[DFT-HSE06] Na3AcSb2Se6 [C2/m]: calculated direct band gap = 2.39 eV, calculated energy gap including spin-orbit interaction = 2.06 eV, calculated lowest direct bandgap including spin-orbit interaction = 2.29 eV
[DFT-HSE06] RhSbS [Pca2_1]: calculated E_g = 1.52 eV
[DFT-r2SCAN] AgGa4 [Cmcm]: unscreened plasma energy of the conduction electrons = 6.30 eV, lowest unscreened intraband plasma energy over electric-field directions = 5.29 eV, lowest plasmon energy ħω_pl = 13.27 eV, quasi-static Q_LSPR (−ε_1/ε_2) at 633 nm = 0.36, solar absorptance of an opaque sample = 26 %, daylight transmittance of a 10 nm film = 10 %
[r2SCAN+U] Mg14ZnVO16 [Pmmm]: average Bader volume of Mg = 4.5 Å³, average Bader volume of Zn = 8.4 Å³, average Bader volume of V = 9.3 Å³, average Bader volume of O = 13.8 Å³
[r2SCAN+rVV10] C5H3CoN8NaO2 [C2/c]: effective mass of electrons = 37.00 mₑ
[DFT-r2SCAN] Li4Pt2AlGe [P-4m2]: Fermi-level density of states g(E_F) in the presence of SOC = 0.32 per eV per atom
[DFT-r2SCAN] CrPt6Sn [P4/mmm]: logarithmic volume derivative of the magnetic moment = 0.57, modulus of hydrostatic compression = 227 GPa
[r2SCAN+rVV10] CuC8H16S4Br [I4]: ΔH_f = -0.14 eV per atom
[r2SCAN+rVV10] In3Te [R-3m]: 5s-projected local density of states at the Fermi level per eV per indium atom = 0.093, 5p-projected local density of states at the Fermi level per eV per indium atom = 0.32, 5s-projected local density of states at the Fermi level per eV per tellurium atom = 0.036, 5p-projected local density of states at the Fermi level per eV per tellurium atom = 0.20
[r2SCAN+rVV10] Y3Se4 [I4/mmm]: 4d-projected local density of states at the Fermi level per eV per yttrium atom = 0.49, 4p-projected local density of states at the Fermi level per eV per selenium atom = 0.047
[DFT-r2SCAN] M'-type dysprosium tantalate: hole effective mass at 37° from the c axis = 1.3 mₑ, m_h* (∥ b) = 3.2 mₑ, m_h* (37° from a*) = 4.1 mₑ
[DFT-r2SCAN] Ba8IrPt2Ag [P2/m]: Fermi-level density of states g(E_F) in the presence of SOC = 0.34 per eV per atom